DFT results

Calculations on CoInRuZr (F-43m, #216) with MACE-MPA-0 (machine-learned potential) yield a bulk elastic modulus of 153 GPa.

With PBEsol, we obtain for HgK2SSe3Si (Cm, #8) a photon energy at which the absorption coefficient reaches 10 μm⁻¹ of 2.100 eV, an optical reflectivity at a wavelength of 589 nm of 29.03 %, a refractive index at 589 nm of 3.260, a k (589 nm) of 0.478, a refractive index at 193 nm of 2.211 and a k (193 nm) of 1.749.

Calculations on Nb4Mn4Ni4Zn3Ga (P-43m) with HSE06 yield a V/N of 13 A^3/atom.

With PET-OMAD-S (machine-learned potential), we obtain for CdHgS4Zn2 (Aem2, #39) a bulk elastic modulus of 67 GPa.

Calculations on D022 NbNi3 with optB88-vdW yield an electronic DOS in a window of about ±0.2 eV centered on the Fermi energy of 0.416 states/eV per atom and an average Fermi velocity of 4.086 10⁵ m/s.

Calculations on Cd2Cl12KRbRh2 (C2, #5) with HSE06 yield a calculated band-gap energy of 3.6 eV.

With r²SCAN, we obtain for AgCu3Ge2S4Se2 (P1, #1) an electron band mass of 0.11 m_e.

With EAM (force field), we obtain for Ag2Cu4Pt (Imm2) (+3.6% uniaxial strain along [100]) (remark: doubtful: it relaxed to a cell whose proportions differ from the given one's by over 8%) a V/N of 14 A^3/atom.

Calculations on Cd5S2Te3 (R-3m) with r²SCAN yield a V/N of 25 A^3/atom.

Calculations on As3In5S3 (Pmm2, #25) with PBEsol+D3(BJ) yield a calculated smallest direct gap of 0.225 eV.

Calculations on ZrTaGaC (P3m1) with HSE06 yield a calculated band-gap energy of 0.0 eV.

With PBEsol, we obtain for BaCrO6SnSr (F-43m, #216) a V/N of 13 A^3/atom.

Calculations on C6H3Cl2NO2 (P21/m, #11) (at 2 gigapascals) with PET-OMat-S+D3(BJ) (machine-learned potential) yield a frequency of the lowest Γ-point optical mode (negative values denote imaginary frequencies) of 40.80 cm^-1.

With SG4, we obtain for GeSi5 (C222) (-1.5% biaxial strain in the (001) plane) (remark: doubtful: the gap is so narrow that the bands may be crossed or inverted) a calculated band-gap energy of 0.1 eV.

With r²SCAN, we obtain for C4Ta3W (Pm-3m, #221) a mass density of 14.68 g/cm^3, an average nearest-neighbour interatomic distance of 2.221 Å, an a-axis lattice constant of 4.442 Å and a mean distance between the tungsten site and the 6 closest atoms of 2.221 Å.

Calculations on Sc2RuAlO6 (R-3) with r²SCAN yield a formation energy from the elements of -2.9 eV/atom.